Calculations on the (010) PtPu<sub>2</sub> surface [No. 62] (d<sub>slab</sub> = 8.2 Å) with PBEsol yield a computed band gap of 0.00 eV.